Simulation summary

Calculations on Ru-on-Ru(10-11) thermal ALD with the Ru(acac)2(CO)2 half-cycle followed by the O2 half-cycle (doses: 10 Pa for 2 s then 100 Pa for 10 s, with 5 s purges, acac: acetylacetonate) with a mean-field microkinetic model on r2SCAN+rVV10//rev-vdW-DF2 (worse than guessing on published processes) (remark: this model missed its lab check; the precursor already loosens a ligand as it lands; the model has no sink for the precursor's carbon, so any that stays limits growth; saturation is unsure, as dense layers rebuild the surface; no growth of Ru, with solid RuO2 favoured; that may be false, as this functional puts deposition too far uphill) yield a net Ru growth per cycle (100 °C) of 0.00 atoms/nm².